At the HSE06 level, a (010) slab of Ta$_3$W$_2$C$_5$ (tantalum tungsten carbide) (Immm, No. 71) (slab thickness = 6.6 Å) shows a work function of 3.65 eV. At the r2SCAN level, a (100)-oriented PbCs$_2$F$_2$Cl$_2$ surface (I4/mmm, No. 139) (slab thickness = 4.9 Å) shows a surface energy of 0.16 J/m2. According to HSE06, ordered Hg$_{0.5}$Mg$_{0.25}$Zn$_{0.25}$Se (I$\bar{4}$, No. 82) has an electron effective mass of 0.11 m_e. As measured, Si0.5Ge0.5 (alloy, amorphous) has an optical gap of 1.43 eV (film, hydrogenated a-Si,Ge:H, about 50 at.% Ge, magnetron sputtered, Tauc plot). At the rev-vdW-DF2 level, SiGe (Cm) shows a calculated band gap of 0.50 eV.